With r2SCAN, we obtain for VMn4CoAl2 in R3m a ΔHf of -0.30 eV atom⁻¹.

Calculations on the lutetium magnesium titanium oxide Lu2MgTiO6 in P21/c with r²SCANh yield a ΔHf of -3.59 eV atom⁻¹.

With r²SCAN+U+rVV10, we obtain for Br5 I1 Mo1 Sc1 in Pmma a ΔHf of -1.31 eV atom⁻¹.

Calculations on the ytterbium cobalt germanide YbCo6Ge6 in P6/mmm with r2SCAN yield a ΔHf of -0.18 eV atom⁻¹.

Calculations on the thallium gallium chloride Tl4GaCl5 in R-3m with PBE yield a ΔHf of -0.98 eV atom⁻¹.

Calculations on Eu1 F1 H1 in Pnma with r2SCAN yield a ΔHf of -2.36 eV atom⁻¹.

Calculations on the samarium zinc germanide SmZn2Ge2 in I4/mmm with PBE yield a ΔHf of -0.39 eV atom⁻¹.

With r²SCAN+rVV10, we obtain for NaAg3S2 in C2/m a ΔHf of -0.39 eV atom⁻¹.

Calculations on the lithium manganese fluoride LiMnF4 in C2/m with r²SCAN+rVV10 yield a ΔHf of -3.00 eV atom⁻¹.

Calculations on the gallium aluminum oxide GaAlO3 in R-3 with r2SCAN yield a ΔHf of -2.69 eV atom⁻¹.

Calculations on the barium tin sulfide BaSn2S5 in P1 with r²SCAN+rVV10 yield a ΔHf of -0.94 eV atom⁻¹.

With HSE06, we obtain for Li2Se in Pnma a ΔHf of -1.34 eV atom⁻¹. When Li2Se (Fm-3m) is measured, the formation enthalpy is -425.9 kJ/mol, or -1.471 eV/atom (298.15 K, bomb calorimetry).

Calculations on the bismuth indium telluride BiIn3Te6 in Pm with r²SCAN+rVV10 yield a ΔHf of -0.35 eV atom⁻¹.

With PBE, we obtain for the barium zinc fluoride Ba2ZnF6 in P-3m1 a ΔHf of -3.33 eV atom⁻¹.

With r2SCAN, we obtain for the sodium barium titanium oxide Na2BaTiO4 in I-42m a ΔHf of -2.73 eV atom⁻¹.

With PBE, we obtain for intermetallic Fe3Pt in Pm-3n (no spin) a ΔHf of 0.33 eV atom⁻¹.